Calculated properties

| Formula | Symmetry | Method | Remark | Formation energy [eV per atom] | measured |
|---|---|---|---|---|---|
| TaAlPb₂O₆ | P4/mmm | rev-vdW-DF2 | - | -2.43 | - |
| MgNaAs | P6₃/mmc | DFT-PBE | - | -0.52 | - |
| ZnNi₂Ti | Pmmm | optB88-vdW | - | -0.42 | - |
| Cr₂NiP₂O₁₀ | P2₁/c | PBE+U | - | -2.26 | - |
| ordered Hf₀.₅Zr₀.₅O₂ | P-4m2 | DFT (LDA) | - | -3.87 | - |
| ordered Hf₀.₅Ti₀.₅Si | Cmmm | RPBE | doubtful: it includes the strain energy of another functional's geometry | -0.38 | - |
| Li2TaNbAs2Cl2 | P-6m2 | r2SCAN+D3(BJ)+SOC | doubtful: it includes the strain energy of another functional's geometry | -0.66 | - |
| WTiO4 | Cmmm | DFT (r2SCAN) | doubtful: it includes the strain energy of another functional's geometry | -2.62 | - |
| CoHfSiGe | Pm | MACE-MPA-0 (machine-learned potential) | - | -0.38 | - |
| CuNiCo | I4mm | DFT-PBEsol | doubtful: it includes the strain energy of another functional's geometry | 0.08 | - |
| Ge6SSe3Te2 | C2/m | DFT (LDA) | doubtful: it includes the strain energy of another functional's geometry | -0.17 | - |
| Al₃InZn₂O₈ | R-3m | DFT-PBEsol | - | -2.38 | - |
| SnSSe | R3m | PBE+D3(BJ) | - | -0.21 | - |
| strontium titanium oxide (SrTiO₃) | Amm2 | DFT-PBE | - | -3.16 | SrTiO3 (Pm-3m): formation enthalpy = -398.9 kcal/mol |
| W3AlC2 | P63/mmc | DFT-PBE | - | 0.10 | - |
| FeMnP₂ | Cc | DFT-PBEsol | - | -0.74 | - |